At the HSE level, Ge1 O8 Pb1 Si1 Sn1 in Pmmm, No. 47 (remark: doubtful: it includes the strain energy of another functional's geometry) shows a mixing energy relative to Sn2GeSiO8 and Pb2GeSiO8 in the Pmmm structure of -7.618 meV per atom.